Simulation summary

rutile-type ZrO2 by rigid-ion Morse (force field) -> energy relative to the Pca21 structure -66.29 meV/atom